First-principles data

## In4P2SbAs in P-4m2, 1:1 superlattice
PBEsol results
ΔH_f: -0.14 eV atom⁻¹

## MgZnPI in Pm, 1 + 1 superlattice
WC results
remark: doubtful: it includes the strain energy of another functional's geometry
ΔH_f: -0.45 eV atom⁻¹